Computed values

TlPb3Se3F (P3m1, no. 156) / rev-vdW-DF2 / volumetric mass density 8.13 g/cc
NaIrPbH6 (P4/nmm) / r2SCAN / volumetric mass density 6.92 g/cc / decomposition energy (negative if stable) -47 meV/atom / cohesive energy 3.00 eV atom⁻¹
ZrMoC2 (P63/mmc, no. 194) / r2SCAN / volumetric mass density 7.68 g/cc / decomposition energy (negative if stable) -8 meV/atom / cohesive energy 7.23 eV atom⁻¹ / N(EF) 0.03 per eV per atom
Sr9In5 (P4/mmm, no. 123) / PBEsol / volumetric mass density 4.28 g/cc / N(EF) 0.79 per eV per atom
Ca2AlNbO6 (R-3, no. 148) / PBEsol / volumetric mass density 4.46 g/cc
Zn2Se4O9 (P2, no. 3) / r2SCAN+rVV10 / volumetric mass density 4.06 g/cc / cohesive energy 3.59 eV atom⁻¹
Cs3K2ThP3 (C2/m) / r2SCAN+rVV10 / volumetric mass density 3.66 g/cc / decomposition energy (negative if stable) 69 meV/atom / cohesive energy 2.99 eV atom⁻¹
LaBN2 (P21, no. 4) / r2SCAN / volumetric mass density 5.61 g/cc / decomposition energy (negative if stable) 44 meV/atom / cohesive energy 6.45 eV atom⁻¹
BiSbF6 (Pm, no. 6) / r2SCAN+rVV10 / volumetric mass density 6.47 g/cc / decomposition energy (negative if stable) 30 meV/atom / cohesive energy 3.89 eV atom⁻¹
Ca2Rh5B4 (Fmmm, no. 69) / r2SCAN / volumetric mass density 7.08 g/cc / decomposition energy (negative if stable) 4 meV/atom / cohesive energy 5.80 eV atom⁻¹ / N(EF) 0.38 per eV per atom
Rb2KSiS3Cl (Cm, no. 8) / LDA / volumetric mass density 2.87 g/cc
Ca2RhH5 (P4/mmm, no. 123) / r2SCAN / volumetric mass density 3.33 g/cc / decomposition energy (negative if stable) 96 meV/atom / cohesive energy 3.24 eV atom⁻¹ / N(EF) 0.21 per eV per atom; vs expt.: Ca2RhH5 (fluorite-type metal lattice, Fm-3m): density 3.4 g/cm³
rock-salt tin monosulfide (Fm-3m, no. 225) / r2SCAN / volumetric mass density 5.10 g/cc / decomposition energy (negative if stable) 96 meV/atom / cohesive energy 3.50 eV atom⁻¹ / N(EF) 0.01 per eV per atom; vs expt.: SnS (Pnma): cohesive energy 682 kJ/mol (heats of formation); SnS (orthorhombic, Pnma): density 5.08 g/cm³
TlTiS2 (P-3m1, no. 164) / r2SCAN / volumetric mass density 6.18 g/cc / decomposition energy (negative if stable) 0 meV/atom / cohesive energy 4.38 eV atom⁻¹ / N(EF) 0.55 per eV per atom
YPtP (P-6m2, no. 187) / r2SCAN / volumetric mass density 9.16 g/cc / decomposition energy (negative if stable) -71 meV/atom / N(EF) 0.36 per eV per atom
Pt3TlB2 (P6/mmm, no. 191) / PBEsol / volumetric mass density 15.47 g/cc / N(EF) 0.27 per eV per atom